First-principles data

R-3m Ba$_{3}$Nb$_{2}$O$_{8}$ (0001)/I-42d AgAlSe$_{2}$ (103) heterojunction / r2SCAN+rVV10 with HSE06 band edges / E$_{v}$(film) - E$_{v}$(substrate): -1.04 eV / E$_{c}$(film) - E$_{c}$(substrate): 2.84 eV
I-42d ZnCN$_{2}$ (110)/F-43m ZnSe (110) heterojunction / r2SCAN+rVV10 with HSE06 band edges / E$_{v}$(film) - E$_{v}$(substrate): -1.03 eV / E$_{c}$(film) - E$_{c}$(substrate): 1.55 eV
I4$_{1}$/amd TiO$_{2}$ (101)/Fm-3m Ar (110) heterojunction / r2SCAN+rVV10 with HSE06 band edges / E$_{v}$(film) - E$_{v}$(substrate): 2.72 eV / E$_{c}$(film) - E$_{c}$(substrate): -4.10 eV
R-3m RbLaSe$_{2}$ (0001)/P6$_{3}$/mmc BN (0001) heterojunction / r2SCAN+rVV10 with HSE06 band edges / E$_{v}$(film) - E$_{v}$(substrate): 4.22 eV / E$_{c}$(film) - E$_{c}$(substrate): 1.57 eV